First-principles data

According to DFT-LDA, Ca_Al⁰ (site 1 of 5) in Al7AgCa2 in P4mm, no. 99 (40-atom supercell) has a near-Fermi-level density of states (DOS, window half-width ≈ 0.4 eV) of 0.316 states/eV per atom.